{"compound": "AgCd2GaSe4", "space_group": "I-42m", "method": "r2SCAN+rVV10", "incompressibility [GPa]": 57}
{"compound": "Y2Zn3", "space_group": "Cmcm", "method": "DFT (r2SCAN)", "incompressibility [GPa]": 69}